Computed values

crystal, space group, functional, effective valence band density of states (300 K) [cm^-3], energy separation to the next valence band of the same spin [eV], energy distance to the opposite-spin VBM [eV]
C18H12N2NiS2, P2_1/c, r²SCAN+rVV10, 3.9e+19, 0.00, 0.56
Cl8 Cr1 In3 Li3, C2/m, r²SCAN+U, 2e+20, 0.76, 1.07